DFT results

MnInAlF6 (P312) was studied in r2SCAN + SOC, where its orbital moment per Mn atom (M ∥ c) equals 0.002 μB and its μ_orb of Mn (spins ∥ [1 1̄ 0]) equals 0.002 μB.

Within r2SCAN + SOC, ZrTi2Co9 (R-3m) is found to have an orbital moment per Zr atom (M ∥ c) of -0.024 μB, an orbital moment per Ti atom (M ∥ c) of -0.030 μB, a Zr orbital magnetic moment (spin quantization axis along a) of -0.025 μB and a Ti orbital magnetic moment (spin quantization axis along a) of -0.034 μB.

HfMnRhPt (I4̄m2, no. 119) was studied in r2SCAN + SOC, where its orbital moment per Mn atom (M ∥ c) equals 0.015 μB, its orbital moment per Rh atom (M ∥ c) equals 0.028 μB, its orbital moment per Pt atom (M ∥ c) equals 0.030 μB and its Mn orbital magnetic moment (spin quantization axis along a) equals 0.013 μB.

Within r2SCAN + SOC, TaCoAu (I4mm, no. 107) is found to have a tantalum orbital moment m_orb for the [0 1 0.82] spin direction of 0.002 μB, a cobalt orbital moment m_orb for the [0 1 0.82] spin direction of 0.101 μB, a tantalum orbital moment m_orb for the [0 1 −0.18] spin direction of 0.001 μB and a cobalt orbital moment m_orb for the [0 1 −0.18] spin direction of 0.077 μB.